Computed values

crystal & space group & system & method & remark & formation energy [eV] \\
\hline
Ga$_2$InAg & #123 & neutral Ag antisite on the In site, 32-atom supercell, referenced to the pure elements & DFT (LDA) & doubtful: it includes the strain energy of another functional's geometry & 0.35 \\
TiAlN & I-4m2 & neutral Ti vacancy, 30-atom cell, from the pure elements & DFT-PBEsol & - & 2.31 \\
PtK$_2$Te$_2$ & #12 & neutral K vacancy, 35-atom supercell, referenced to the pure elements & r2SCAN-L & doubtful: it includes the strain energy of another functional's geometry & 2.36 \\
Ti$_4$HfSe$_5$Te$_5$ & #156 & neutral Ti vacancy (site 2 of 4), 45-atom supercell, referenced to the pure elements & r2SCAN+D3(BJ) & - & 6.67 \\
TaW4Mo & P-3m1 & neutral Ta-on-W antisite (next to 3 Mo and 5 W), 36-atom cell, from the pure elements & OFR2 & doubtful: it includes the strain energy of another functional's geometry & -0.40 \\
AgPd$_4$La$_2$Sb$_3$ & #115 & neutral Sb vacancy (4-fold site), 30-atom supercell, referenced to the pure elements & DFT-r2SCAN & - & 2.93 \\
AgLa$_2$Si$_3$ & #187 & neutral La vacancy, 24-atom supercell, referenced to the pure elements & DFT-r2SCAN & - & 4.73 \\
Zr$_8$CO$_3$ & #12 & neutral Zr vacancy (site 2 of 3), 36-atom supercell, referenced to the pure elements & DFT-PBEsol & - & 2.72 \\
Ni$_2$PtLa & #12 & neutral La vacancy (20-fold site), 36-atom supercell, referenced to the pure elements & DFT-r2SCAN & - & 2.29 \\
Hf2TiMo3N6 & P1 & neutral Hf vacancy (site 2 of 2), 36-atom cell, from the pure elements & r2SCAN+SOC & doubtful: it includes the strain energy of another functional's geometry & 3.76 \\
Sn$_5$Ge$_4$Si & #8 & neutral Sn vacancy (site 5 of 5), 30-atom supercell, referenced to the pure elements & DFT-HSE06 & doubtful: it includes the strain energy of another functional's geometry & 3.06 \\
PtSr$_2$H$_4$ & #139 & neutral Pt vacancy, 35-atom supercell, referenced to the pure elements & DFT-r2SCAN & - & 2.15 \\
Cd$_3$Mg$_5$S$_8$ & #81 & neutral Cd antisite on the Mg site (site 4 of 4), 32-atom supercell, referenced to the pure elements & DFT-HSE06 & - & 1.63 \\
GaInAsSb & #31 & neutral Sb antisite on the As site, 32-atom supercell, referenced to the pure elements & BEEF-vdW & doubtful: it includes the strain energy of another functional's geometry & 0.49 \\
Ga$_4$InAsSb$_4$ & #8 & neutral As self-interstitial, 30-atom supercell, referenced to the pure elements & DFT-HSE06 & doubtful: it includes the strain energy of another functional's geometry & 2.99 \\
Mo$_3$V$_2$ & #166 & neutral Mo vacancy (next to 2 Mo and 6 V), supercell of 35 atoms, under molybdenum-rich conditions & optPBE-vdW & doubtful: it includes the strain energy of another functional's geometry & 3.60 \\